DFT results

Q: What does LAK on r²SCAN geometries give for an O atom (bonded to 3 In and 1 Zn at 1.98 to 2.33 Å) in InGaZnO<sub>4</sub> (amorphous, quench rate = 270 K/ps) (defect-free, quenched sample 1) (remark: such values missed their lab check; a learned potential made the glass)?
A: The oxygen-17 quadrupolar coupling C_Q is 3.43 MHz.